Computed values

1. Ru(0001)-p(2×2)-O (θ = 1/4, hcp sites), C atom (in C7H9Ru; bonded to 3 H and C) of the adsorbed product of the step Ru(EtCp)2 → Ru(EtCp)* + EtCp*, θ = 0.99 nm⁻²: r2SCAN on r2SCAN+rVV10 geometries (remark: the product may have lower forms) ground-state Bader charge of C 0.00 e, Bader charge of C with the core hole (hole charge included) -1.13 e, Bader electrons gained by the adsorbate upon core-hole creation (overestimates the charge transfer) 0.63
2. bare RuAl(110), F atom (bonded to W) of intact adsorbed WF6, coverage 1.00 per nm²: PBEsol ΔSCF on r2SCAN+rVV10 geometries (remark: not checked against measurements; partly dissociated, with a bond stretched by over 18%; at best metastable, as a reacted form is lower) F 1s BE shift (after adding the work function of the surface without adsorbates, reference: F attached to W in WF6 vapor) -4.82 eV
3. periclase (MgO), Ag incorporated on the Mg sublattice, lowest-energy structure taken separately for each charge: r2SCAN (remark: the supercell may bias an open shell's anisotropy; not checked against measurements) algebraically smallest eigenvalue of Pij, the elastic dipole tensor, in the 0 charge state (positive if the crystal expands) 6.0 eV, P2 (q = 0), elastic dipole tensor eigenvalue with P1 ≤ P2 ≤ P3 (positive for expansion) 6.0 eV, elastic dipole tensor, max. principal value (q = 0, > 0 for expansion) 12.9 eV
4. CH2F2 on clean CoSi2(111) with a Si-Co-Si trilayer termination, adsorbed without dissociation, 0.91/nm²: r2SCAN+rVV10 adsorption-induced deformation energy of the surface 0.00 eV, E(adsorbate in adsorbed geometry) − E(relaxed free adsorbate) 0.00 eV, interaction energy of adsorbate and substrate frozen in their adsorbed geometries -0.21 eV, nonlocal correlation contribution to the adsorption energy (dispersion) -0.13 eV, adsorption-induced change in zero-point energy 0.01 eV, ω_max of the adsorbate (harmonic) 3101 cm-1
5. Si(100)-(2×1), with one Cl on each dimer atom, tricarbonyl(2,3-dimethylbutadiene)ruthenium adsorbed, 1.18 nm² cell: rev-vdW-DF2//r2SCAN+rVV10 (remark: not checked against measurements) E_ads of the molecule (negative = bound) -0.47 eV
6. Ga2O3 in the amorphous state, Ga atom (bonded to 4 O; 3.67 Å from the defect) at interstitial H (charge -1; as a hydroxyl; nearest metals Ga at 2.4 Å, Ga at 2.4 Å, Ga at 2.8 Å, Ga at 3.0 Å and Ga at 3.3 Å): r2SCAN (remark: not checked against measurements; a learned potential made the glass; metals trap two of the electrons, and in HSE06 such forms are almost never as stable as charge +1; includes a lasting rearrangement of the glass; without the cell's charged background, about 0.2 eV higher per unit of positive charge; with the core hole its sign may differ) initial-state chemical shift of the Ga 1s binding energy from its mean in the defect-free film 0.11 eV, Ga 1s binding energy shift in the initial-state approximation, relative to the same atom without the defect 0.17 eV
7. Cl atom elimination from LaCl3(OH2) upon gas-phase electron capture to leave the LaCl2(OH2)⁻ anion: ωB97M-V//ωB97X-D3(BJ) (remark: not checked against measurements) thermochemical reaction threshold ΔE(0 K) 4.60 eV
8. 2-atom Mo nucleus on a substrate-free MoS2 monolayer with one S vacancy for every 16 top S sites, lowest-energy isomer identified, without surface reaction: PBEsol (remark: the same calculation in r2SCAN+rVV10 missed its lab check; each separated part has a vacancy of its own; rests on an intact structure that is metastable against reacting with the surface; the flat form isn't level) energy gain per atom on clustering of isolated adatoms (positive if clustering is favourable) 0.30 eV, adatom detachment energy (one atom, final state an isolated adatom) 0.60 eV
9. gas-phase reaction Sb(OtBu)3 → Sb(OH)(OtBu)2 + Me2C=CH2: r2SCAN-D4//PBE0-D3(BJ) (remark: not checked against measurements) enthalpy of reaction at 298 K 60.8 kJ/mol
10. P at the Rh(111)/N-terminated wurtzite AlN(000-1) coincidence interface, one solute atom per 0.75 nm², with AlN strained -0.1% and -0.1% to fit a 4:3 surface-cell match at 30° rotation: r2SCAN (remark: not checked against measurements; an idealized interface, with no sites tried inside the AlN) free-surface segregation energy of a substitutional solute in rhodium, segregated to the Rh fracture surface (negative if bound) -1.88 eV
11. atomic O adsorbed on β-Si3N4(0001) with 6.0 Cl and 6.0 NH per nm², coverage 0.67 per nm², reacted: OCl (with Cl from the surface, on Si): RPBE-D3//r2SCAN+rVV10 (remark: not checked against measurements; other products may be lower) adsorption energy with surface reaction, referenced to the gas-phase molecule (exothermic negative) -2.68 eV
12. reaction Al(hfac)(CH3)* → Al(CH3)* + hfac* on Rh(211), hfac: hexafluoroacetylacetonate: RPBE//rev-vdW-DF2 (remark: this method puts whole depositions too far uphill) ΔrE for separately adsorbed species 0.79 eV
13. Cu(110) surface carrying 1.4 adsorbed bromine atoms per nm², with no termination before adsorption, reaction 1/2 Br2(g) → Br(surface), in-plane supercell area: 0.72 nm2: r2SCAN+rVV10 (remark: this method missed its lab check) cumulative average reaction energy up to this coverage, starting from zero -2.35 eV
14. sinoite (Si2N2O), N–vacancy defect pair (N_O–V_O), charge 0, spin 1/2, about Cs symmetry, nucleus: Si with 1 O at 1.63 Å and 3 N at 1.72 Å, 4.16 Å from the atom with the most spin, mean of 2 alike: DD-PBE0 on HSE06 geometries (remark: the isotropic part lacks core polarization) ²⁹Si isotropic hyperfine coupling constant -6.04 MHz, silicon-29 dipolar hyperfine coupling constant (A∥ − A_iso)/2 -0.79 MHz
15. [AlF2(OH)(H2O)3] dissolved in water, octahedral structure, 2S + 1 = 1: B3LYP-D4/C-PCM with no outer waters O–H distance for the bond involving the most positive hydrogen atom 0.971 Å, zero point energy EZP 243.0 kJ/mol, coordination number of Al 6
16. sublimation 1/8 Li8(OtBu)8(s) → LiC4H9O(g), 1 formula unit per primitive cell of the I-4 molecular crystal: PBE0-D4//rev-vdW-DF2 (remark: the same calculation in rev-vdW-DF2 missed its lab check on differences between like compounds; the crystal's structure is less sure, from a coarse mesh) sublimation energy excluding zero-point and thermal contributions 213.4 kJ/mol, enthalpy of sublimation at 298 K 208.5 kJ/mol
17. gas-phase dissociation InCl2(NEtMe)⁺ → InCl(NEtMe) + Cl⁺: ωB97M-V//ωB97X-D3(BJ) (remark: not checked against measurements; the ion is at best metastable) D(0 K) 8.79 eV
18. the reaction CN* → C* + N* on Ru/Si-terminated CsCl-type RuSi(110): harmonic transition-state theory on RPBE//rev-vdW-DF2 base-10 logarithm of the forward reaction rate constant in s⁻¹ at 200 °C -15.7, base-10 logarithm of the forward reaction rate constant in s⁻¹ at 300 °C -10.9, base-10 logarithm of the forward reaction rate constant in s⁻¹ at 400 °C -7.5, log10(k_rev/s⁻¹) at 300 °C, per site at unit coverages -1.9
19. aqueous [VO2(C3H2O4)(H2O)]⁻, distorted trigonal bipyramidal, singlet, ligand bound by 2 carboxyl O; ligand, in any protonation state: malonate: ωB97M-V/SMD//B3LYP-D4 with no outer waters lowest Wiberg bond index (WBI) among the V–carboxyl O bonds 0.43, largest Wiberg bond index between V and a carboxyl O of the ligand 0.50, minimum Wiberg index of the V=O bonds 1.82, largest Wiberg bond order between V and an oxo ligand 1.83, Wiberg bond index between vanadium and the aqua ligand 0.27
20. a free-standing (100) film of 6 cation layers cut from polar orthorhombic (Pca21) HfO2, polar axis c, 2×1 cell, bare: r2SCAN+rVV10 (remark: not checked against measurements) in-plane surface stress τ in the direction of the 10.03 Å cell vector (positive in tension) 1.31 N/m, surface stress ⊥ 10.03 Å cell edge (+ tensile, − compressive) 1.11 N/m, absolute off-diagonal component of the surface stress tensor, with one axis along the 10.03 Å cell edge 5.86 N/m
21. monoclinic ZrO2, space group P21/c, doped with ytterbium (18.8% of cation sites) and containing 4.69% compensating oxygen vacancies, zero pressure, one Zr26Yb6O61 SQS: HSE06 on r2SCAN+rVV10 geometries (remark: not checked against measurements; the polar phase is strongly distorted; the monoclinic phase is strongly distorted; 4f levels left out) highest occupied electronic level measured from that of the polar Pca2_1 structure, with energies lined up at the anions -0.09 eV, conduction band minimum relative to that of the polar Pca21 phase (aligned at the anions) 0.06 eV
22. CH2 adsorbed on the CH3-precovered Al-terminated θ-CuAl2(001) surface (4.1 CH3/nm²), periodic surface cell of 1.46 square nanometres: RPBE//rev-vdW-DF2 (remark: the same calculation in rev-vdW-DF2 missed its lab check on clean surfaces; the surface itself rearranges) formation energy relative to CH4(g) and H2(g) 0.42 eV, E_ads − E_ads(clean surface), positive if weaker -0.15 eV
23. Ta(NMe2)5 adsorbed on amorphous Al2O3 with 7.2 F per nm², coverage 0.45 per nm², intact: r2SCAN+rVV10 (remark: not checked against measurements; partly dissociated, with a bond stretched by over 18%; one small patch, and a learned potential made the glass; the surface is metastable, as it has a lower form; a bond of the surface opens) energy of adsorption, negative when adsorption is favorable -2.13 eV
24. pristine aluminum (111) substrate, surface Al atom (bonded to 9 Al, and to Hf of the adsorbate; level with the adsorbate-free surface's top heavy atom; one of 3 alike) beside the adsorbed product of the step HfCl4 → HfCl3* + Cl*, θ = 0.91 nm⁻²: PBEsol ΔSCF on r2SCAN+rVV10 geometries (remark: its lab check passed, but had no case like this; the product may have lower forms) Al 2p3/2 core-level binding energy relative to EF (calibrated against one experimental peak) 72.51 eV, Al 2p3/2 chemical shift referenced to the substrate's own Al 2p3/2 line -0.13 eV
25. amorphous In-Ga-Zn-O (In:Ga:Zn = 4:2:3), In atom (bonded to 6 O; 2.65 Å from the defect) at interstitial H (charge -1; as a hydroxyl; nearest metals In at 2.3 Å, In at 2.5 Å, Zn at 2.5 Å, In at 2.6 Å and In at 2.8 Å): HSE06 on r2SCAN geometries (remark: such values missed their lab check, which had only other elements; a learned potential made the glass; metals trap two of the electrons, and in HSE06 such forms are almost never as stable as charge +1) C_Q (e²qQ/h) of ¹¹⁵In -173 MHz
26. amorphous InGaZnO4 (cooled at 3 K/ps), O atom (bonded to 2 In and 2 Ga; 2.71 Å from the defect) at interstitial H (charge -1; as H on metal; nearest metals In at 1.8 Å, Ga at 2.1 Å, Ga at 2.6 Å, Ga at 2.8 Å and Ga at 2.8 Å): HSE06 on r2SCAN geometries (remark: such values missed their lab check; a learned potential made the glass; usually not the lowest form at this charge; includes a lasting rearrangement of the glass) ¹⁷O C_Q -4.40 MHz
27. SiC [P63mc], 4H, strained along the (0001) normal, no Poisson relaxation: HSE06 on r2SCAN geometries (remark: not checked against measurements) uniaxial-strain theoretical strength σth (estimated at the strain of the r²SCAN stress peak) 50.7 GPa
28. free pair of neutral potassium and scandium atoms, collision: head-on, energy: CM frame, electronic state: lowest found: scalar-relativistic LDA (remark: not checked against measurements) internuclear separation at closest approach for E = 1000 eV 0.4752 Å, internuclear separation at closest approach for E = 3000 eV 0.3113 Å
29. C54 TiSi2(001) with 8.3 O atoms per nm², deposited at random and annealed, mean of 2 samples, 157 Å² surface cell, with a the shortest axis and c the longest: PBEsol + Boltzmann transport (remark: the same calculation in r2SCAN missed its lab check on pure metals; the bare face reconstructs in this cell) drift-momentum loss fraction 1 − p on electron scattering (specular = 0) 0.803, resistivity increase due to surface scattering times film thickness, per surface, for thick films, averaged over the direction of current flow 13.24 μΩ cm nm, surface-scattering contribution to the resistivity–thickness product per surface, thick-film limit, current along [100] 14.55 μΩ cm nm, surface-scattering contribution to the resistivity–thickness product per surface, thick-film limit, current along [010] 11.93 μΩ cm nm
30. the gas-phase dissociative electron attachment e⁻ + Pd(allyl)2 → Pd(allyl) + allyl⁻: B2GP-PLYP-D3(BJ)//ωB97X-D3(BJ) (remark: not checked against measurements) thermochemical reaction threshold ΔE(0 K) 2.73 eV
31. SiH3(OH) adsorbed on α-cristobalite SiO2(101) with 4.9 single silanols per nm², coverage 0.61 per nm², intact: r2SCAN+rVV10 shortest H···acceptor distance in an O-H···O hydrogen bond from the adsorbate 1.76 Å, largest change in O–H bond distance upon adsorption 0.025 Å, largest change in Si–O bond distance upon adsorption 0.021 Å, largest change in Si–H bond distance upon adsorption -0.005 Å
32. pristine (-111) facet of monoclinic-phase ZrO2, ordered monolayer of the phosphonic acid C10H6F17O3P (R-PO(OH)2 → RPO3H* + H*, R = 1H,1H,2H,2H-perfluorodecyl, H* on a surface anion), Γ = 2.25 molecules nm⁻², 1/cell: r2SCAN+rVV10 on rev-vdW-DF2 geometries (remark: not checked against measurements; protons moved, so the layer isn't quite the equation's product) reaction energy per molecule relative to the uncoated surface and gas-phase molecules (negative = favorable) -4.56 eV